Q: What does transition-state theory on rev-vdW-DF2//r2SCAN+rVV10 give for the reaction [C3H4F3S]* + MoCl5 → Cl* + [C3H4F3S]MoCl4 at a full inhibitor layer of CF3C2H4SH (bound by CF3C2H4SH → C3H4SF3* + ½ H2; 5.6 per nm²) on pristine (100) surface of TiN (10 Pa gas pressure, 1.78 nm² cell) (remark: not checked against measurements; from a constrained structure, not a true saddle; the final products' energy is unknown; the top may be a constrained point on the way into the layer; with estimated vibrations)?
A: The base-10 logarithm of the per-site net rate in s⁻¹ at 250 °C, assuming no competing reactions is -40.7, the base-10 logarithm of the per-site net rate in s⁻¹ at 400 °C, assuming no competing reactions is -32.2 and the base-10 logarithm of the per-site net rate in s⁻¹ at 550 °C, assuming no competing reactions is -26.7.

Q: What does r2SCAN+rVV10 give for the reaction O-H* + Hf(NEtMe)4 → O-Hf(NEtMe)3* + HNEtMe (Hf(NEtMe)4 = tetrakis(ethylmethylamido)hafnium) on hydroxylated monoclinic HfO2(-111), with 2.3 terminal OH and 2.3 bridging OH per nm² (1.31 nm² cell) (remark: not checked against measurements)?
A: The ΔE, separated reactants → adsorbed products is -3.21 eV, the E(separated products) − E(separated reactants) is -2.68 eV, the ΔE_rxn (separated reactants → separated products, surface annealed) is -2.95 eV and the desorption energy of the gaseous by-product is 0.52 eV.

Q: What does rev-vdW-DF2//r2SCAN+rVV10 give for bis(hexafluoroacetylacetonato)copper adsorbed on pristine Ru(0001) (slab cell with a surface area of 1.57 nm²) (remark: this method missed its lab check on desorption; crowded by its periodic images; the adsorbed molecule has a nearly broken bond)?
A: The molecular ΔE_ads (negative for binding) is -4.66 eV.

Task: estimate the transition-state theory on optB88-vdW//r2SCAN+rVV10 result for the reaction [C6H5N]H* + Mo(NtBu)2(NMe2)2 → [C6H5N]Mo(NtBu)2(NMe2)* + HNMe2 (Mo(NtBu)2(NMe2)2 = bis(tert-butylimido)bis(dimethylamido)molybdenum) at a full inhibitor layer of aniline (bound by aniline → C6H6N* + ½ H2; 2.7 per nm²), less one molecule per cell, on bare W(110) (1.48 nm² cell, gas at 10 Pa) (remark: not checked against measurements; with estimated vibrations).
Answer: Arrhenius Ea of the reaction from the adsorbed state at 250 °C 0.65 eV, log10 of the rate constant from the adsorbed state in s⁻¹ at 250 °C 3.0, log10 of the back-reaction rate constant in s⁻¹ at 250 °C 8.5 and log10 of the reactive sticking probability at 250 °C -4.7

Q: What does rev-vdW-DF2//r2SCAN+rVV10 give for the reaction N-H* + RuCp2 → N-Ru(C5H5)* + CpH (RuCp2 = bis(cyclopentadienyl)ruthenium) on amorphous Si2N2O with 1.7 NH2, 3.4 OH and 3.4 NH per nm² (1.18 nm² cell) (remark: not checked against measurements; its edge-sharing tetrahedra may be unusually reactive; one patch of a glass that a learned potential made; the slab has a lower form)?
A: The ΔE, separated reactants → adsorbed products is 0.92 eV, the E(separated products) − E(separated reactants) is 2.60 eV and the desorption energy of the gaseous by-product is 1.68 eV.

Q: What does transition-state theory on rev-vdW-DF2//r2SCAN+rVV10 give for the reaction Hf(NMe2)4 → Hf(NMe2)3* + NMe2* (Hf(NMe2)4 = tetrakis(dimethylamido)hafnium) at a full inhibitor layer of 1,3-diisopropylimidazol-2-ylidene (bound by IiPr → IiPr*; 1.3 per nm²) on bare Cu(111) (1.48 nm² cell, gas at 10 Pa) (remark: not checked against measurements; an unconfirmed saddle; the inhibitors move aside, over an unknown barrier; with estimated vibrations)?
A: The log10 of the rate constant from the adsorbed state in s⁻¹ at 250 °C is -17.6.

Q: What does rev-vdW-DF2//r2SCAN+rVV10 give for the reaction C12H28NSi* → CH2* + C11H26NSi* at a full inhibitor layer of (dimethylamino)dimethyl(octyl)silane (bound by SiMe2(nOct)(NMe2) → SiC12H28N* + ½ H2; 2.6 per nm²) on bare Mo(110) (1.54 nm² cell) (remark: r2SCAN+rVV10 missed its lab check on layers' densities and losses; the products may lie far above their lowest places)?
A: The reaction energy to the adsorbed products is 0.27 eV.

Q: What does transition-state theory on HSE06-D3(BJ)//r2SCAN+rVV10 give for bis(ethylbenzene)molybdenum adsorbed on dehydrated a-SiO2 (1.4 free OH nm⁻², strained and exposed Si) (10 Pa gas pressure, 1.45 nm² cell) (remark: not checked against measurements; one patch of a glass that a learned potential made; the slab has a lower form)?
A: The common logarithm of the fraction of sites occupied by the intact molecule at equilibrium at 250 °C, disregarding reactions is -5.6.

Task: estimate the rev-vdW-DF2//r2SCAN+rVV10 result for the reaction MoCl5 → MoCl4* + Cl* on a-Al2O3 with 7.2 F/nm² (slab cell with a surface area of 1.11 nm²) (remark: not checked against measurements; one patch of a glass that a learned potential made; the slab has a lower form).
Answer: ΔE, separated reactants → adsorbed products -0.86 eV